* Cr2Pt2AgAu3 [Fmmm, orthorhombic]: DFT-r2SCAN magnetic moment per atom 1.05 μ_B/atom
* NiOF3 [C2/m, monoclinic], uniaxial strain ε = -0.8% along [010]: HSEsol (remark: doubtful: the run may have ended in a false, metastable or unconverged electronic or spin state) magnetic moment per atom 0.60 μ_B/atom
* HfMn2Ni9 [P4/mmm], -0.75% uniaxial strain along [100]: DFT-r2SCAN magnetic moment per atom 0.93 μ_B/atom
* Ir3Co [I4/mmm, tetragonal], uniaxial ε_[001] = +2%, ε⊥ = 0: OFR2 magnetic moment per atom 0.44 μ_B/atom
* Co5Si [P-3m1]: mBEEF magnetic moment per atom 1.40 μ_B/atom
* Mn2ZnGa [P4/mmm]: PBEsol+SOC magnetic moment per atom 1.30 μ_B/atom
* D019 Fe3Ga [P63/mmc], +3% biaxial strain in the (0001) plane: GAM magnetic moment per atom 2.03 μ_B/atom
* CrAl2 [Pnma, orthorhombic], ferromagnetic (010) planes stacked antiferromagnetically: SOGGA magnetic moment per atom 0.00 μ_B/atom
* Cu2CoCl4 [I-42m, tetragonal]: HSE03 magnetic moment per atom 0.43 μ_B/atom
* HMnOI [Pmc21, orthorhombic], -1% (010) biaxial strain: DFT-HSE06 magnetic moment per atom 0.00 μ_B/atom
* UBi2 [Pnma, orthorhombic]: DFT-r2SCAN magnetic moment per atom 0.82 μ_B/atom
* KCrOsO6 [P312, trigonal]: LDA+U magnetic moment per atom 0.33 μ_B/atom
* Pb2FeAsO6 [Fm-3m, cubic]: LAK (remark: not the ground state) magnetic moment per atom 0.50 μ_B/atom
* CuF2 [Cmce, orthorhombic]: optB88-vdW (remark: not the ground state; doubtful: the run may have ended in a false, metastable or unconverged electronic or spin state) magnetic moment per atom 0.00 μ_B/atom
* Eu2PBr [R-3m, rhombohedral], uniaxial strain ε = +2% along [11-20]: BEEF-vdW magnetic moment per atom 3.50 μ_B/atom
* Pu2SOF2 [P-4m2, tetragonal], P-4m2 configuration, 100% heteroatomic pairs: HSE12 magnetic moment per atom 1.67 μ_B/atom